Calculated properties

KTiOSe (Pmm2) (+1.5% isotropic strain within the (100) plane) was studied in PBEsol, where its maximum distance from O to its first-shell neighbors equals 1.914 Å and its strain component in the direction normal to (100) equals -0.666 %.